* MnFeNi6 in Fm-3m: DFT (PBE) net magnetic moment μ 1.2 μB per atom
* MnFe2 in P-3m1, +1.5% biaxial strain in the (0001) plane, other dimensions held: DFT (PBE) net magnetic moment μ 1.7 μB per atom